Computed values

Li<sub>2</sub>PdAg [Fm-3m]
functional: DFT-r2SCAN
volume: 14.1 Å³/atom

CdAl<sub>2</sub>Te<sub>4</sub> [Fd-3m]
functional: SCAN
energy of formation: -0.44 eV/atom

cubic SrTiO<sub>3</sub> [Pm-3m], at 7.5 GPa
functional: WC
remark: doubtful
hole mass (harmonic mean over directions): 1.149 m_e

NaEuZn<sub>2</sub> [P4/mmm], at 2 GPa
functional: WC
net moment: 0.00 μB/atom

SnGe5N8 [Pm]
functional: DFT-PBEsol
remark: doubtful
hole mass (harmonic mean over directions): 4.344 m_e

CuPt-ordered Ga<sub>2</sub>PAs, +2.4% uniaxial strain along [0001], other dimensions held
functional: PET-OMat-S (machine-learned potential)
energy relative to the unstrained cell: 5.594 meV/atom
uniaxial stress, positive in tension: 3.264 GPa

Hf4TiN5 [I4/mmm], +1% biaxial strain in the (001) plane, other dimensions held
functional: DFT-r2SCAN
density of states within about 0.2 eV of the Fermi level: 0.347 states/eV per atom
energy relative to the unstrained cell: 4.689 meV/atom
mean in-plane stress, positive in tension: 6.856 GPa

PbCdPF [P4/nmm]
functional: r2SCAN+rVV10+SOC
volume: 19.8 Å³/atom